Simulation summary

Q: What does r2SCAN+D3(BJ) give for In substituting for Sn in ZrSnS2Se2 (P3m1) (1 in 4)?
A: The lattice parameter a is 3.719 Å, the length of lattice vector c is 12.18 Å, the average distance from the dopant site to its 6 nearest neighbors is 2.682 Å and the relative change in volume per atom is -0.082 %.